Calculated properties

* unsupported ultrathin film of alpha-phase Al2O3 (corundum, R-3c) consisting of 8 cation layers parallel to (01-12), 1 O removed from each face of the 24 Å² slab cell with 2 F added for each one, indexed using cell edges of 4.8, 4.8 and 13.0 Å: r2SCAN+rVV10 (remark: not checked against measurements) mean cation–anion bond length in cation layer 1 (numbered from the surface, average of the two faces) 1.836 Å, mean cation–anion bond length in cation layer 2 (numbered from the surface, average of the two faces) 1.904 Å, mean cation–anion bond length in cation layer 3 (numbered from the surface, average of the two faces) 1.895 Å, mean cation–anion bond length in cation layer 4 (numbered from the surface, average of the two faces) 1.899 Å
* CHClBr⁺ + I + 2e⁻ channel in electron ionization of gaseous CHClBrI: ωB97M-V//ωB97X-D3(BJ) thermochemical threshold Eth(0 K) 9.95 eV